* orthorhombic Zr2Zn3 (space group Fdd2, orthorhombic), (110) surface, film thickness 7.7 Å: HSE06 (remark: doubtful: it includes the strain energy of another functional's geometry) E_surf 1.78 J m⁻²
* In2AsSb (space group P4/nmm), (100) surface, 11.3 Å film: LDA vacuum work function 4.38 eV
* cubic YIn7 (space group Fm-3m, cubic): AM05 density of states within about 0.4 eV of the Fermi energy 0.476 states/eV per atom
* Cs2LaAgI6, (10-10) film, about 7 Å thick, with Br for the outermost I: HSE06 calculated band-gap energy 3.76 eV
* tetragonal PdRh2Se4 (space group I41/amd, tetragonal), neutral vacant Pd site (Va_Pd), vs. pure elements, 28 atoms/cell: PBEsol energy of formation 0.92 eV
* monoclinic In2Al5P4Sb3 (space group Cm, monoclinic), neutral vacant P site (Va_P) (site 2 of 4), vs. pure elements, 70 atoms/cell: PET-OMat-S (machine-learned potential) energy of formation 3.20 eV
* Pt2Pd8Sn (space group P-1): r2SCAN a 3.961 Å, unit-cell edge length b 6.178 Å, unit cell dimension c 7.386 Å
* MgHf3Pd12 (space group P4/mmm), neutral Hf vacancy (site 2 of 2), 32-atom cell: PBEsol (remark: doubtful) density of states within about 0.4 eV of the Fermi energy 0.650 states/eV per atom
* CoGaGe, (110) film, about 10 Å thick (on the ordered crystal's own axes), with Ni for the outermost Co: HSE06 density of states within about 0.2 eV of the Fermi energy 0.442 states/eV per atom
* RhCoNi4Al6 (space group Pmm2): PBEsol density of states within about 0.4 eV of the Fermi energy 0.492 states/eV per atom, spin polarisation near the Fermi level -0.47 %, largest local magnetic moment (spin contribution) 0.300 μB
* orthorhombic Mg5La6Ag (space group Cmmm, orthorhombic), neutral vacant La site (Va_La) (14-fold site), vs. pure elements, 36 atoms/cell: HSE06 (remark: doubtful: it includes the strain energy of another functional's geometry) energy of formation 2.14 eV
* MnFeAl2, slab model of the (110) surface, roughly 8 Å in thickness, outermost Fe sites occupied by Co: PBEsol net magnetization 0.83 μ_B/atom
* hexagonal RuCu (space group P-6m2, hexagonal), (11-20) surface, film thickness 7.8 Å: BLYP (remark: doubtful: it includes the strain energy of another functional's geometry) E_surf 1.38 J m⁻²
* rhombohedral Ca2LaZn2Ga2 (space group R-3m, rhombohedral), (11-20) surface, film thickness 4.4 Å: r2SCAN calculated band-gap energy 0.00 eV
* tetragonal Cs2ZnSnTe4 (space group I-42m, tetragonal): HSE06 calculated maximum gap around the Fermi energy 1.655 eV, calculated electronic gap between occupied and empty levels 1.655 eV
* tetragonal RaAgPoF (space group P4/nmm, tetragonal), (100) surface, film thickness 9.4 Å: PET-MAD-S 1.6 (machine-learned potential) E_surf 0.47 J m⁻²
* orthorhombic MnSn4 (space group Fmmm, orthorhombic), neutral interstitial O atom (O_i), 30-atom supercell, Mn-rich conditions: r2SCAN (remark: doubtful: it includes the strain energy of another functional's geometry) energy of formation -0.45 eV
* hexagonal Mg3Zr4 (space group P63/m, hexagonal), neutral vacant Zr site (Va_Zr) (next to 3 Mg and 9 Zr), 28-atom supercell, Zr-rich conditions: PBEsol energy of formation 2.49 eV
* 3R beta-CuCNS (space group R3m), Se substituting for S, 1 in 8: PBEsol substitution energy 0.59 eV
* LiTl2TiCl6 (space group P-3m1), (10-10) surface, 17.8 Å film: PBEsol density of states within about 0.2 eV of the Fermi energy 0.607 states/eV per atom, spin polarisation near the Fermi level 100 %, largest local magnetic moment (spin contribution) 0.825 μB
* In4Ga2P3Sb3 (space group C2), neutral Ga-on-P antisite (next to 1 Ga and 3 In), 24-atom cell, from the pure elements: PBEsol (remark: doubtful: it relaxed to a cell whose proportions differ from the given one's by over 8%) energy of formation 1.29 eV
* Ni2Ru2Co4Si3Ge (space group Pm): r2SCAN density of states within about 0.4 eV of the Fermi energy 0.599 states/eV per atom, spin polarisation near the Fermi level -23.93 %, largest local magnetic moment (spin contribution) 1.397 μB, mixing enthalpy with respect to Pm Ru4Co4Si3Ge and Pm Ni4Co4Si3Ge -20.29 meV per atom
* orthorhombic Mg5Rh6Sn (space group Cmmm, orthorhombic), (010) surface, film thickness 6.6 Å: vdW-DF-cx (remark: doubtful: it includes the strain energy of another functional's geometry) E_surf 1.95 J m⁻²
* CaGe2O5 (space group P-1), Se substituting for O (site 3 of 5), 5% Se: HSE06 a 5.506 Å, unit-cell edge length b 5.626 Å, unit cell dimension c 6.954 Å, average distance from the dopant site to its 2 nearest neighbors 2.351 Å, ΔV/V (per-atom volumes) 4.744 %